Calculated properties

Compound & System & Functional & Remark & min E$_{seg}$ vs. substitutional solute in bulk Rh (E$_{seg}$ < 0: segregation favored) [eV] \\
\hline
W solute at the Σ5(210)[001] STGB in fcc Rh & one solute atom per 0.81 nm² & RPBE & the same calculation in r2SCAN missed its lab check & -0.06 \\